DFT results

r²SCAN+rVV10 predicts that Ta0.54Nb0.21Zr0.15Hf0.1O2.38 glass (remark: a learned potential made the glass) has an isochoric specific heat capacity from harmonic phonons at 100 K of 0.140 J/(g K), an isochoric specific heat capacity from harmonic phonons at 150 K of 0.209 J/(g K), an isochoric specific heat capacity from harmonic phonons at 200 K of 0.262 J/(g K), an isochoric specific heat capacity from harmonic phonons at 250 K of 0.303 J/(g K), an isochoric specific heat capacity from harmonic phonons at 300 K of 0.333 J/(g K) and an isochoric specific heat capacity from harmonic phonons at 400 K of 0.373 J/(g K).

DFT-r2SCAN gives Mo0.42Cu0.36Al0.22 glass (remark: a learned potential made the glass; the alloy has partly unmixed) an isochoric specific heat capacity from harmonic phonons at 100 K of 0.206 J/(g K), an isochoric specific heat capacity from harmonic phonons at 150 K of 0.271 J/(g K), an isochoric specific heat capacity from harmonic phonons at 200 K of 0.304 J/(g K), an isochoric specific heat capacity from harmonic phonons at 250 K of 0.322 J/(g K), an isochoric specific heat capacity from harmonic phonons at 300 K of 0.333 J/(g K) and an isochoric specific heat capacity from harmonic phonons at 400 K of 0.345 J/(g K).

r²SCAN+rVV10 predicts that Sn0.63Zn0.37Ox glass (remark: a learned potential made the glass) has an isochoric specific heat capacity from harmonic phonons at 100 K of 0.175 J/(g K), an isochoric specific heat capacity from harmonic phonons at 150 K of 0.257 J/(g K), an isochoric specific heat capacity from harmonic phonons at 200 K of 0.321 J/(g K), an isochoric specific heat capacity from harmonic phonons at 250 K of 0.368 J/(g K), an isochoric specific heat capacity from harmonic phonons at 300 K of 0.403 J/(g K) and an isochoric specific heat capacity from harmonic phonons at 400 K of 0.447 J/(g K).

r²SCAN+rVV10 predicts that O-La glass (40 at.% La, balance O) (remark: a learned potential made the glass) has an isochoric specific heat capacity from harmonic phonons at 500 K of 0.363 J/(g K) and an isochoric specific heat capacity from harmonic phonons at 600 K of 0.368 J/(g K).

r²SCAN+rVV10 gives Nb0.44Ti0.38W0.11Si0.07O2.33 glass (remark: a learned potential made the glass) an isochoric specific heat capacity from harmonic phonons at 500 K of 0.608 J/(g K) and an isochoric specific heat capacity from harmonic phonons at 600 K of 0.632 J/(g K).

r²SCAN+rVV10 predicts that Si0.6B0.32Zr0.08O1.84 glass (remark: a learned potential made the glass) has an isochoric specific heat capacity from harmonic phonons at 500 K of 0.949 J/(g K) and an isochoric specific heat capacity from harmonic phonons at 600 K of 1.02 J/(g K).

r²SCAN+rVV10 gives silicon boron oxynitride glass (B/(Si+B) = 0.47, N/(N+O) = 0.25) (remark: a learned potential made the glass; the cells have voids) an isochoric specific heat capacity from harmonic phonons at 500 K of 1.07 J/(g K) and an isochoric specific heat capacity from harmonic phonons at 600 K of 1.15 J/(g K).

r²SCAN+rVV10 gives aluminum boron oxynitride glass (B/(Al+B) = 0.28, N/(N+O) = 0.36) (remark: a learned potential made the glass) an isochoric specific heat capacity from harmonic phonons at 100 K of 0.221 J/(g K), an isochoric specific heat capacity from harmonic phonons at 150 K of 0.394 J/(g K), an isochoric specific heat capacity from harmonic phonons at 200 K of 0.553 J/(g K), an isochoric specific heat capacity from harmonic phonons at 250 K of 0.688 J/(g K), an isochoric specific heat capacity from harmonic phonons at 300 K of 0.799 J/(g K) and an isochoric specific heat capacity from harmonic phonons at 400 K of 0.961 J/(g K).

r²SCAN+rVV10 predicts that Ge0.25Si0.08Te0.14Se0.53 glass (remark: a learned potential made the glass) has an isochoric specific heat capacity from harmonic phonons at 100 K of 0.207 J/(g K), an isochoric specific heat capacity from harmonic phonons at 150 K of 0.248 J/(g K), an isochoric specific heat capacity from harmonic phonons at 200 K of 0.270 J/(g K), an isochoric specific heat capacity from harmonic phonons at 250 K of 0.283 J/(g K), an isochoric specific heat capacity from harmonic phonons at 300 K of 0.291 J/(g K) and an isochoric specific heat capacity from harmonic phonons at 400 K of 0.299 J/(g K).

r²SCAN+rVV10 gives Ta0.5Ti0.3Bi0.2O2.15 glass (remark: a learned potential made the glass) an isochoric specific heat capacity from harmonic phonons at 100 K of 0.141 J/(g K), an isochoric specific heat capacity from harmonic phonons at 150 K of 0.207 J/(g K), an isochoric specific heat capacity from harmonic phonons at 200 K of 0.259 J/(g K), an isochoric specific heat capacity from harmonic phonons at 250 K of 0.297 J/(g K), an isochoric specific heat capacity from harmonic phonons at 300 K of 0.326 J/(g K) and an isochoric specific heat capacity from harmonic phonons at 400 K of 0.363 J/(g K).

DFT-r2SCAN gives amorphous Co50Ti50 (remark: a learned potential made the glass) an isochoric specific heat capacity from harmonic phonons at 500 K of 0.454 J/(g K) and an isochoric specific heat capacity from harmonic phonons at 600 K of 0.458 J/(g K).

r²SCAN+rVV10 gives Sb0.22Te0.32Se0.24S0.22 glass (remark: a learned potential made the glass) an isochoric specific heat capacity from harmonic phonons at 500 K of 0.262 J/(g K) and an isochoric specific heat capacity from harmonic phonons at 600 K of 0.263 J/(g K).

DFT-r2SCAN gives amorphous Fe71B23Ge6 (remark: a learned potential made the glass) an isochoric specific heat capacity from harmonic phonons at 100 K of 0.231 J/(g K), an isochoric specific heat capacity from harmonic phonons at 150 K of 0.329 J/(g K), an isochoric specific heat capacity from harmonic phonons at 200 K of 0.390 J/(g K), an isochoric specific heat capacity from harmonic phonons at 250 K of 0.429 J/(g K), an isochoric specific heat capacity from harmonic phonons at 300 K of 0.454 J/(g K) and an isochoric specific heat capacity from harmonic phonons at 400 K of 0.485 J/(g K).

r²SCAN+rVV10 gives C-Si glass (5 at.% Si, balance C, mass density 2.289 g cm⁻³) (remark: a learned potential made the glass) an isochoric specific heat capacity from harmonic phonons at 500 K of 1.22 J/(g K) and an isochoric specific heat capacity from harmonic phonons at 600 K of 1.37 J/(g K).

r²SCAN+rVV10 predicts that Ga0.46In0.35Sn0.19Ox glass (remark: a learned potential made the glass) has an isochoric specific heat capacity from harmonic phonons at 500 K of 0.481 J/(g K) and an isochoric specific heat capacity from harmonic phonons at 600 K of 0.497 J/(g K).

r²SCAN+rVV10 gives amorphous Si54N46 at 2.782 g/cm³ (remark: a learned potential made the glass) an isochoric specific heat capacity from harmonic phonons at 100 K of 0.187 J/(g K), an isochoric specific heat capacity from harmonic phonons at 150 K of 0.347 J/(g K), an isochoric specific heat capacity from harmonic phonons at 200 K of 0.490 J/(g K), an isochoric specific heat capacity from harmonic phonons at 250 K of 0.610 J/(g K), an isochoric specific heat capacity from harmonic phonons at 300 K of 0.707 J/(g K) and an isochoric specific heat capacity from harmonic phonons at 400 K of 0.846 J/(g K).